First-principles data

## Mo3V3Ge2 (space group #155)
MACE-MPA-0 (machine-learned potential) results
C44: 108.2 GPa
Poisson's ratio (Voigt–Reuss–Hill average): 0.278
longitudinal sound speed in the polycrystalline material: 6.183 km s⁻¹
polycrystalline shear wave velocity: 3.427 km s⁻¹
Debye temperature derived from elastic moduli: 467.7 K

## Y2Au2Al (space group Cmmm)
HSE results
incompressibility: 80 GPa